Simulation summary

Calculations on Ta2V4Ge3C3 (C2/c) with DFT-r2SCAN yield a germanium 4p occupation number per atom of 2.9, an occupied Ge 4p band center relative to the Fermi level of -3.87 eV, a carbon 2p occupation number per atom of 3.3 and an occupied C 2p band center relative to the Fermi level of -4.87 eV.